DFT results

* Ti7AlN2 (titanium aluminum nitride) (Fm-3m): HSE density of states within about 0.2 eV of the Fermi level 0.861 states/eV per atom
* Ca2Au (I4/mmm): WC+SOC (remark: doubtful) density of states within about 0.2 eV of the Fermi level 0.833 states/eV per atom, mean Fermi velocity 4.254 10⁵ m/s
* SrAuCuSi2 (strontium gold copper silicide) (I-4m2), +1.6% uniaxial strain along [001]: LDA density of states within about 0.2 eV of the Fermi level 0.313 states/eV per atom
* TaGe (P213): AM05 density of states within about 0.2 eV of the Fermi level 0.318 states/eV per atom
* SnSiC (Cm), on the lattice of GeSiC: GAM density of states within about 0.2 eV of the Fermi level 0.225 states/eV per atom
* PtAg3Zn4 intermetallic (P4/mmm): r2SCAN-L density of states within about 0.2 eV of the Fermi level 0.287 states/eV per atom
* MgY2Ag intermetallic (P4/mmm): LAK density of states within about 0.2 eV of the Fermi level 0.828 states/eV per atom, mean Fermi velocity 3.581 10⁵ m/s
* WTlOBr4 (C2/m), +1.6% biaxial strain in the (100) plane, other dimensions held: LDA density of states within about 0.2 eV of the Fermi level 0.875 states/eV per atom
* NbPt6Ga intermetallic (P4/mmm): BEEF-vdW density of states within about 0.2 eV of the Fermi level 0.304 states/eV per atom
* W2Re (Cmmm): rVV10 density of states within about 0.2 eV of the Fermi level 0.712 states/eV per atom
* ZrRh2 (P63/mmc): r²SCAN density of states within about 0.2 eV of the Fermi level 0.517 states/eV per atom, Drude plasma energy (mean over directions) 3.620 eV, Drude plasma energy (in the basal plane) 3.195 eV, Drude plasma energy (along c) 4.349 eV, resistivity times mean free path, ρλ (mean over directions) 16.27 10⁻¹⁶ Ω m², resistivity times mean free path, ρλ (in the basal plane) 23.78 10⁻¹⁶ Ω m²
* MnCo2Sn (Fm-3m), -3% uniaxial strain along [110]: r2SCAN+rVV10 density of states within about 0.2 eV of the Fermi level 0.389 states/eV per atom, mean Fermi velocity 5.162 10⁵ m/s, spin polarisation near the Fermi level 31.20 %, largest spin moment on one atom 3.409 μB, energy relative to the unstrained cell 9.300 meV/atom, uniaxial stress, positive in tension -7.626 GPa; vs measured: unstrained MnCo2Sn (L2_1, Fm-3m): ordered moment 3.6 μB (for Mn)